Computed values

Compound; Symmetry; Theory; Inverse range of the screening [Å⁻¹]
KLuP2S6; Fdd2; a fit to the RPA's screening (on r2SCAN's bands); 1.17